First-principles data

Calculations on a neutral Ta vacancy (site 3 of 4) in Ta5NbN6 (P-6) (36-atom cell) with LAK yield a density of electronic states g(E) within roughly 0.4 eV on either side of the Fermi level of 0.178 states/eV per atom.
With GFN1-xTB (tight binding), we obtain for WS3 (tungsten trisulfide) (Imma, No. 74) a density of electronic states g(E) within roughly 0.4 eV on either side of the Fermi level of 0.488 states/eV per atom.
Calculations on Co6Ge6Nb (P6/mmm, No. 191) with PBEsol yield a density of electronic states g(E) within roughly 0.4 eV on either side of the Fermi level of 0.744 states/eV per atom.
Calculations on AlMg7 (P-6m2, No. 187) with LAK yield a density of electronic states g(E) within roughly 0.4 eV on either side of the Fermi level of 0.373 states/eV per atom.